r2SCAN with hybrid band edges predicts that amorphous Hf0.6Al0.4O1.8 on Si (remark: a learned potential made the glass; this method failed its lab check) has an electron tunneling barrier of 1.325 eV and a hole tunneling barrier of 4.142 eV.